Simulation summary

[DFT (PBEsol)] Cs2Pt3S2Se2 [Fmm2, No. 42], uniaxial ε_[100] = +3%, ε⊥ = 0 (remark: doubtful): electron effective mass = 0.98 m_e
[DFT (PBEsol)] NiHgO2 [P2_1/c, No. 14]: calculated smallest direct gap = 0.656 eV